Simulation summary

Task: estimate the optB88-vdW//r2SCAN+rVV10 result for the reaction Ru(tmm)(CO)3 → Ru(tmm)(CO)2* + CO* (Ru(tmm)(CO)3 = tricarbonyl(trimethylenemethane)ruthenium) at a full inhibitor layer of butanoic acid (bound by nPrCOOH → C4H7O2* + ½ H2; 6.1 per nm²), less one molecule per cell, on bare Cu(111) slab (1.48 nm² periodic slab model) (remark: not checked against measurements; the inhibitors move aside, over an unknown barrier).
Answer: reaction energy (from the separated reactants to the adsorbed products) 1.94 eV

Q: What does optB88-vdW//r2SCAN+rVV10 give for the reaction Hf(NMe2)4 → C8H23HfN4* + H* (by C-H scission; Hf(NMe2)4 = tetrakis(dimethylamido)hafnium) at a full inhibitor layer of aniline (bound by aniline → C6H6N* + ½ H2; 3.4 per nm²) on clean WC(0001) (W-terminated) (0.88 nm² periodic slab model) (remark: not checked against measurements; crowded by its periodic images; from a constrained structure, not a true saddle; the layer has a lower form)?
A: The activation barrier (from the adsorbed state) is 2.26 eV.

Task: estimate the transition-state theory on r2SCAN+rVV10 result for the reaction Si-H* + HfCp(NMe2)3 → Si-NMe2* + HfH(C5H5)(NMe2)2 (HfCp(NMe2)3 = (cyclopentadienyl)tris(dimethylamido)hafnium) on H-passivated 4H-SiC(0001) with one H atom per top-layer Si (0.98 nm² supercell, gas pressure 10 Pa) (remark: this method missed its lab check on sticking probabilities; on the hexagonally stacked one of this polytype's two terraces; with estimated vibrations).
Answer: log10 of the net rate per site in s⁻¹, ignoring competing reactions (150 °C) -31.7, log10 of the net rate per site in s⁻¹, ignoring competing reactions (250 °C) -26.5, log10 of the net rate per site in s⁻¹, ignoring competing reactions (350 °C) -22.9 and log10 of the net rate per site in s⁻¹, ignoring competing reactions (450 °C) -20.3

Task: estimate the r2SCAN+rVV10 result for the reaction HfCl4 → HfCl3* + Cl* at a full inhibitor layer of benzoic acid (bound by PhCOOH + OH* → C7H5O2* + H2O; 5.0 per nm²) on amorphous HfO2 with 6.7 OH/nm² (1.19 nm² periodic slab model) (remark: one patch of a glass that a learned potential made).
Answer: reacting Hf-O distance at the transition state 2.17 Å, reacting Cl-Hf distance at the transition state (shorter of two) 2.52 Å and reacting Cl-Hf distance at the transition state (longer of two) 3.18 Å

Q: What does r2SCAN+rVV10 give for the reaction CoCp2 → C10H9Co* + H* (by C-H scission; CoCp2 = bis(cyclopentadienyl)cobalt) at a full inhibitor layer of bis(dimethylamino)dimethylsilane (bound by SiMe2(NMe2)2 → SiC6H17N2* + ½ H2; 1.9 per nm²), less one molecule per cell, on bare Ru(0001) (1.57 nm² cell) (remark: not checked against measurements)?
A: The transition-state energy (relative to the separated reactants) is -1.13 eV, the activation barrier (from the adsorbed state) is 0.31 eV, the shift of the transition-state energy by the inhibitor (inhibited less uninhibited surface, each at its best site) is 0.49 eV and the reaction energy (from the separated reactants to the adsorbed products) is -2.01 eV.

Q: What does transition-state theory on rev-vdW-DF2//r2SCAN+rVV10 give for MoO2Cl2 adsorbed on a full inhibitor layer of 3-hexyne (bound by hexyne + H* → C6H11*; 2.8 per nm²) on wurtzite-structure (B4) CoO(0001) with 5.7 bridging OH per nm², standing in for the native oxide of cobalt (1.40 nm² supercell, gas pressure 10 Pa) (remark: not checked against measurements; this method nearly closes the oxide's gap; with estimated vibrations)?
A: The log10 of the equilibrium fractional coverage by the intact molecule, ignoring reactions (400 °C) is -9.7.

Task: estimate the rev-vdW-DF2//r2SCAN+rVV10 result for the reaction [C6H5O]* + Ru(tmm)(CO)3 → [C6H5O]Ru(tmm)(CO)2* + CO (Ru(tmm)(CO)3 = tricarbonyl(trimethylenemethane)ruthenium) at a full inhibitor layer of phenol (bound by phenol + OH* → C6H5O* + H2O; 4.1 per nm²), less one molecule per cell, on amorphous SiO2 with 4.1 OH/nm² (1.45 nm² periodic slab model) (remark: not checked against measurements; from a constrained structure, not a true saddle; one patch of a glass that a learned potential made; the slab has a lower form).
Answer: transition-state energy (relative to the separated reactants) 2.05 eV and activation barrier (from the adsorbed state) 2.59 eV

Task: estimate the transition-state theory on rev-vdW-DF2//r2SCAN+rVV10 result for the reaction MoCl5 → MoCl4* + Cl* at a full inhibitor layer of bis(dimethylamino)dimethylsilane (bound by SiMe2(NMe2)2 → SiC4H12N* + C2H6N*; 1.3 per nm²) on bare C54-TiSi2(001) (1.57 nm² cell, gas at 10 Pa) (remark: not checked against measurements; from a constrained structure, not a true saddle; the inhibitors move aside, over an unknown barrier; the slab has a lower form; with estimated vibrations).
Answer: Arrhenius activation energy of the reaction from the adsorbed state (400 °C) 0.27 eV, log10 of the rate constant of the reaction from the adsorbed state in s⁻¹ (400 °C) 11.1 and log10 of the forward rate per site in s⁻¹, ignoring the reverse reaction (400 °C) 4.1

Q: What does transition-state theory on r2SCAN+rVV10 give for the reaction MoO2Cl2 → MoO2Cl* + Cl* at a full inhibitor layer of butylphosphonic acid (bound by BuPO3H2 → PC4H10O3* + ½ H2; 4.8 per nm²) on bare Pt(111) (1.67 nm² cell, gas at 10 Pa) (remark: not checked against measurements; from a constrained structure, not a true saddle; the top may be a constrained point on the way into the layer; with estimated vibrations)?
A: The log10 of the prefactor of the reaction from the adsorbed state in s⁻¹ (400 °C) is 13.6 and the log10 of the rate constant of the reaction from the adsorbed state in s⁻¹ (400 °C) is 3.8.

Q: What does rev-vdW-DF2//r2SCAN+rVV10 give for the reaction MoO2Cl2 → MoOCl2* + O* on W(110), with half a layer of O in threefold hollows (2×1) (1.13 nm² cell) (remark: not checked against measurements; the path was followed in a higher electronic state)?
A: The reaction energy (from the separated reactants to the adsorbed products) is -2.19 eV.

Task: estimate the optB88-vdW//r2SCAN+rVV10 result for H2 adsorbed on amorphous WO3 with 4.1 OH per nm² (a model of tungsten's native oxide), carrying the product of O-H* + Ru(acac)2(CO)2 → O-Ru(acac)(CO)2* + Hacac (1.46 nm² periodic slab model) (remark: not checked against measurements; one patch of a glass that a learned potential made; the precursor's own reaction is doubtful).
Answer: molecular adsorption energy (negative if bound) -0.11 eV

Q: What does transition-state theory on rev-vdW-DF2//r2SCAN+rVV10 give for the reaction Ru(EtCp)2 → Ru(EtCp)* + EtCp* (Ru(EtCp)2 = bis(ethylcyclopentadienyl)ruthenium) on disordered RuO2 layer on Ru(0001), with 3.8 OH per nm² (a model of ruthenium's native oxide) (1.57 nm² supercell, gas pressure 10 Pa) (remark: this method missed its lab check on sticking probabilities; a lower path may exist; its electronic state is in doubt; one patch of a glass that a learned potential made; the product can fall back, so it assumes a further step that takes 1 s; the saddle covers only part of the step; with estimated vibrations)?
A: The log10 of the net rate per site in s⁻¹, ignoring competing reactions (150 °C) is -25.0, the log10 of the net rate per site in s⁻¹, ignoring competing reactions (250 °C) is -23.2, the log10 of the net rate per site in s⁻¹, ignoring competing reactions (350 °C) is -21.9 and the log10 of the net rate per site in s⁻¹, ignoring competing reactions (450 °C) is -20.9.

Q: What does transition-state theory on optB88-vdW//r2SCAN+rVV10 give for the reaction Ru(tmm)(CO)3 → Ru(tmm)(CO)2* + CO (Ru(tmm)(CO)3 = tricarbonyl(trimethylenemethane)ruthenium) at a full inhibitor layer of (dimethylamino)trimethylsilane (bound by SiMe3(NMe2) → SiMe3(NMe2)*; 0.9 per nm²) on Al2O3 (amorphous, 7.2 surface F per nm²) (1.11 nm² supercell, gas pressure 10 Pa) (remark: not checked against measurements; one patch of a glass that a learned potential made; the slab has a lower form; with estimated vibrations)?
A: The Arrhenius activation energy of the reaction from the adsorbed state (250 °C) is 1.73 eV, the log10 of the rate constant of the reaction from the adsorbed state in s⁻¹ (250 °C) is -2.8, the log10 of the reverse rate constant in s⁻¹ (250 °C) is 12.9 and the log10 of the reaction probability per collision (250 °C) is -11.0.

Task: estimate the optB88-vdW//r2SCAN+rVV10 result for the reaction Mo(NMe2)3* + H2 → MoH(NMe2)2* + HNMe2 on β-Si3N4(0001) with 6.0 OH and 6.0 NH per nm², carrying the product of O-H* + Mo(NMe2)4 → O-Mo(NMe2)3* + HNMe2 (1.50 nm² periodic slab model) (remark: not checked against measurements; a bond of the adsorbed molecule is much longer than in the gas; the precursor's own reaction is doubtful; the slab has a lower form).
Answer: activation barrier (from the adsorbed state) 1.11 eV

Task: estimate the transition-state theory on rev-vdW-DF2//r2SCAN+rVV10 result for TiI4 adsorbed on a full inhibitor layer of butanethiol (bound by BuSH → C4H9S* + ½ H2; 5.6 per nm²), less one molecule per cell, on clean (100)-oriented TiN surface (1.78 nm² supercell, gas pressure 10 Pa) (remark: not checked against measurements; the reference layer relaxed to a lower form; with estimated vibrations).
Answer: log10 of the equilibrium fractional coverage by the intact molecule, ignoring reactions (400 °C) -10.7

Q: What does r2SCAN+rVV10 give for the reaction MoH(C5H5)2* + H2 → MoH2(C5H5)2* + H* (with that H on an atom that held the fragment, and then MoC10H12 leaves to the gas) on amorphous TiO2 surface with an OH density of 4.1 nm⁻² and chemisorbed O-MoH(C5H5)2* formed when MoCp2H2 reacts at O-H* and releases H2 (1.46 nm² periodic slab model) (remark: not checked against measurements; an approximate top, which may be no true saddle; one patch of a glass that a learned potential made)?
A: The activation barrier (from the adsorbed state) is 0.65 eV and the transition-state energy (relative to the separated reactants) is 0.56 eV.

Q: What does transition-state theory on rev-vdW-DF2//r2SCAN+rVV10 give for the reaction Si-H* + NiCp2 → Si-Ni(C5H5)* + CpH (NiCp2 = bis(cyclopentadienyl)nickel) on 2×1-reconstructed Si(100) with both atoms of each dimer terminated by one H apiece (1.18 nm² supercell, gas pressure 10 Pa) (remark: this method missed its lab check on sticking probabilities; a spin crossing wasn't calculated; its electronic state is in doubt)?
A: The log10 of the net rate per site in s⁻¹, ignoring competing reactions (150 °C) is -4.6, the log10 of the net rate per site in s⁻¹, ignoring competing reactions (250 °C) is -3.9, the log10 of the net rate per site in s⁻¹, ignoring competing reactions (350 °C) is -3.3 and the log10 of the net rate per site in s⁻¹, ignoring competing reactions (450 °C) is -3.0.

Task: estimate the transition-state theory on r2SCAN+rVV10 result for the reaction C2H5O* + H2 → EtOH + H* at a full inhibitor layer of ethanol (bound by EtOH + OH* → C2H5O* + H2O; 4.7 per nm²) on amorphous Ta2O5 with 4.7 OH/nm² (1.27 nm² supercell, gas pressure 10 Pa) (remark: this method missed its lab check on layers' densities and losses; a higher saddle may lie on the way; an unconfirmed saddle; one patch of a glass that a learned potential made; the loss may only thin the layer; the slab has a lower form; with estimated vibrations).
Answer: log10 of the net rate per site in s⁻¹, ignoring competing reactions (150 °C) -16.5, log10 of the net rate per site in s⁻¹, ignoring competing reactions (250 °C) -12.0, log10 of the net rate per site in s⁻¹, ignoring competing reactions (350 °C) -9.0 and log10 of the net rate per site in s⁻¹, ignoring competing reactions (450 °C) -6.9

Task: estimate the transition-state theory on rev-vdW-DF2//r2SCAN+rVV10 result for H2O adsorbed on a full inhibitor layer of butylphosphonic acid (bound by BuPO3H2 → PC4H10O3* + ½ H2; 5.2 per nm²) on clean c-TaN(100), distorted (1.54 nm² supercell, gas pressure 10 Pa) (remark: r2SCAN+rVV10 missed its lab check on layers' densities and losses; the ideal slab's distortion is peculiar to this cell; the reference surface relaxed to a lower form).
Answer: log10 of the equilibrium fractional coverage by the intact molecule, ignoring reactions (250 °C) -8.3

Q: What does transition-state theory on r2SCAN+rVV10 give for the reaction Hf(NMe2)4 → C8H23HfN4* + H* (by C-H scission, on the surface's metal atoms; Hf(NMe2)4 = tetrakis(dimethylamido)hafnium) at a full inhibitor layer of aniline (bound by aniline → C6H6N* + ½ H2; 3.9 per nm²) on Mo(110), with half a layer of O in threefold hollows (2×1) (1.82 nm² cell, gas at 10 Pa) (remark: not checked against measurements; a product has no bond to the surface, and might desorb; assumes that the H is carried off; the inhibitors move aside, over an unknown barrier; with estimated vibrations)?
A: The log10 of the net rate per site in s⁻¹, ignoring competing reactions (150 °C) is -16.7, the log10 of the net rate per site in s⁻¹, ignoring competing reactions (250 °C) is -14.9 and the log10 of the net rate per site in s⁻¹, ignoring competing reactions (350 °C) is -13.7.

Task: estimate the HSE06-D3(BJ)//r2SCAN+rVV10 result for the reaction [C4H9S]* + MoO2Cl2 → Cl* + [C4H9S]MoO2Cl* at a full inhibitor layer of butanethiol (bound by BuSH + OH* → C4H9S* + H2O; 3.0 per nm²) on hydroxylated m-ZrO2(-111) with 4.5 bridging OH/nm² (1.33 nm² periodic slab model) (remark: not checked against measurements).
Answer: reaction energy (from the separated reactants to the separated products) 0.17 eV

Task: estimate the transition-state theory on optB88-vdW//r2SCAN+rVV10 result for the reaction MoO2(acac)* + H2 → MoHO(OH)(acac)* on Cu2O(100) with 5.6 bridging OH per nm² (a model of copper's native oxide), carrying the product of O-H* + MoO2(acac)2 → O-MoO2(acac)* + Hacac (1.43 nm² cell, gas at 10 Pa) (remark: not checked against measurements; the precursor's own reaction is doubtful; with estimated vibrations).
Answer: log10 of the rate constant of the reaction from the adsorbed state in s⁻¹ (250 °C) -1.8

Q: What does r2SCAN+rVV10 give for the reaction MoCl5 → MoCl4* + Cl* at a full inhibitor layer of (dimethylamino)trimethylsilane (bound by SiMe3(NMe2) + H* → SiC3H9* + C2H7N; 2.7 per nm²) on Mo native oxide, modeled as a-MoO3 with 4.1 OH/nm² (1.46 nm² periodic slab model) (remark: not checked against measurements; a product has no bond to the surface, and might desorb; an electron may have moved between the precursor and the surface; its electronic state is in doubt; may be too low, as electrons probably enter the slab's coarsely sampled conduction band; one patch of a glass that a learned potential made)?
A: The reaction energy (from the separated reactants to the adsorbed products) is -0.90 eV.

Q: What does r2SCAN+rVV10 give for the reaction Cl* + PH2(tBu) → H* + PH(tBu)Cl (PH2(tBu) = (tert-butyl)phosphine) on Si0.5Ge0.5(100)-(2×1):Cl (1 Cl per dimer atom) (1.22 nm² periodic slab model) (remark: not checked against measurements; one random arrangement of the alloy)?
A: The reaction energy (from the separated reactants to the adsorbed products) is 0.01 eV, the reaction energy (from the separated reactants to the separated products) is 0.43 eV and the desorption energy of the gaseous product is 0.42 eV.

Q: What does transition-state theory on optB88-vdW//r2SCAN+rVV10 (no better than guessing on published processes) give for the initial uptake of bis(cyclopentadienyl)ruthenium with no inhibitor on Ru(0001) covered by a disordered RuO2 film with 3.8 OH per nm², modelling ruthenium's native oxide, compared with amorphous SiO2 at 4.1 OH per nm² (p_precursor = 10 Pa) (remark: r2SCAN+rVV10 missed its lab check on sticking probabilities; first steps on ideal surfaces, not a film's selectivity; one patch of a glass that a learned potential made; the slab has a lower form; this approach missed its lab check on selectivity)?
A: The log10 of the uptake rate on oxidised Ru over that on SiO2 (150 °C) is 7.2, the log10 of the uptake rate on oxidised Ru over that on SiO2 (250 °C) is 5.0 and the log10 of the uptake rate on oxidised Ru over that on SiO2 (350 °C) is 3.6.